Simulation summary

With RPBE, we obtain for ordered HfSi0.5Ge0.5O4 (space group Immm, No. 71) a conduction-band effective mass of 0.40 m0.